DFT results

Mg2Ge3O8 (P63mc) by r²SCAN+U -> density 4.91 g/cm³, energy above competing phases 55 meV/atom
orthorhombic RuGa2 (No. 70) by strained cells' levels (r²SCAN, without spin-orbit coupling) -> holes' deformation potential 3.5 eV
beta-aluminium titanate by r²SCANh -> static permittivity 14.0
tetragonal CaRhBi2 (No. 129) by r²SCAN -> width of the hyperbolic range of photon energy 0.52 eV, chroma C* 16, lightness L* 83, redness a* -3, yellowness b* 16, least plasma energy over polarisations 1.63 eV
tetragonal CsAu4Bi4 (No. 137) by r²SCAN+rVV10 -> energy of formation -0.14 eV/atom
BiSc3Te2 (Immm), (010) surface by r²SCAN -> surface energy 0.39 J/m2
hexagonal Y2Fe5Ni3B2 (No. 183) by r²SCAN, with independent particles -> film's extinction coefficient k at 193 nm 1.82, film's refractive index n at 193 nm 1.42
rhombohedral ScTaC (No. 166), spin-orbit: if heavy by the bands' velocities (r²SCAN, with PBEsol's spin-orbit correction) -> plasma energy in r2SCAN, with any correction for spin-orbit coupling 3.34 eV
Mg2CdSe3 (Cc) by r²SCAN -> electronic permittivity by r2SCAN 4.83
monoclinic Tl2Ti2O7 (No. 12) by r²SCAN -> energy of formation -2.12 eV/atom
monoclinic HgSc2O4(1 1 1) surface (No. 12) by r²SCAN -> surface energy 0.78 J/m2
B3 magnesium telluride by r²SCAN -> share of the positive part of the expansion at 300 K that modes with a negative Grüneisen parameter cancel, by r2SCAN 37 %, mean linear thermal expansion at 300 K in the full quasi-harmonic approximation by r2SCAN 6.2 10⁻⁶/K
orthorhombic AgZnGaTe3 (No. 20), carriers: holes, per-atom: 0.1 by r²SCAN -> superconducting temperature with 0.1 holes per atom in r2SCAN 0.0 K, superconducting temperature by anisotropic theory with 0.1 holes per atom in r2SCAN 0.0 K, electron-phonon coupling λ with 0.1 holes per atom in r2SCAN 0.34, logarithmic mean energy of the phonons that couple with 0.1 holes per atom in r2SCAN 6.7 meV
trigonal Sc6Sn2O (No. 164) by r²SCAN -> energy of formation -1.16 eV/atom
rhombohedral Ba2LuBiO6 (No. 148) by r²SCAN0 -> electronic permittivity 3.94, lowest optical vibration at Γ 18 cm⁻¹, highest vibration at Γ, with the longitudinal shift 744 cm⁻¹
MgNiSiO4 (Pnma) by r²SCAN+U -> largest atomic moment 1.72 μB, magnetisation 0.00 T, lead of parallel spins over the best other order -10 meV per magnetic atom